BiCa2CrO6 (Cmc21) by r2SCAN+U → gap slope with pressure -7.4 meV/GPa, calculated gap slope with log volume 0.51 eV, calculated least direct gap slope with log volume 0.51 eV, log moment slope with log volume -0.10, hydrostatic bulk modulus 68.5 GPa
CrGeLaO5 (Pbam) by r2SCAN+U → gap slope with pressure 17.3 meV/GPa, calculated gap slope with log volume -3.11 eV, calculated least direct gap slope with log volume -3.12 eV, log moment slope with log volume 0.17, hydrostatic bulk modulus 180 GPa
cesium zirconate (Cs2ZrO3) (Cmcm) by r²SCAN → gap slope with pressure 18.4 meV/GPa, calculated gap slope with log volume -0.83 eV, calculated least direct gap slope with log volume -0.83 eV, hydrostatic bulk modulus 45.4 GPa
CuInS3Sr (P21/m) by r²SCAN → gap slope with pressure 89.0 meV/GPa, calculated gap slope with log volume -5.13 eV, calculated least direct gap slope with log volume -5.12 eV, hydrostatic bulk modulus 57.7 GPa